orthorhombic BiBr$_2$F (Cmc2$_1$, no. 36)
functional: optB86b-vdW
D$_{calc}$: 5.76 g/cm^3

thallium hexachloroplatinate (Fm-3m), temperature: 600, doping: 21
functional: r2SCAN's bands with HSE06's correction to the gap (with spin-orbit coupling)
calculated signed energy gap E$_g$ including SOC (negative for overlapping bands): 2.51 eV

rhombohedral Zr$_3$S$_2$ (R32, no. 155)
functional: DFT-r2SCAN
D$_{calc}$: 5.55 g/cm^3
atomisation energy per atom: 5.82 eV per atom
density of states at the Fermi level: 0.361 per eV per atom

orthorhombic SrHg$_6$Te (Cmcm, no. 63)
functional: r2SCAN+rVV10
calculated band-gap energy: 0.00 eV